Simulation summary

## CsCoTiO4 (space group #59)
r²SCAN+rVV10 results
net magnetic moment μ: 0.00 Bohr magnetons per atom

## FeB-type YNi (space group Pnma)
r2SCAN results
net magnetic moment μ: 0.00 Bohr magnetons per atom

## CsLi2I3 (space group #115)
r2SCAN results
net magnetic moment μ: 0.00 Bohr magnetons per atom

## MnRh2Se4 (space group #227)
r²SCAN+rVV10 results
net magnetic moment μ: 0.00 Bohr magnetons per atom

## P2Te3 (space group Cm)
r²SCAN+D4 results
net magnetic moment μ: 0.00 Bohr magnetons per atom

## TbScO3 (space group Pnma)
PBE results
remark: 4f moments left out
net magnetic moment μ: 0.00 Bohr magnetons per atom

## Ra3BaO4 (space group #194)
r2SCAN results
net magnetic moment μ: 0.00 Bohr magnetons per atom

## Ag2V3PoS6 (space group #189)
r2SCAN results
net magnetic moment μ: 0.00 Bohr magnetons per atom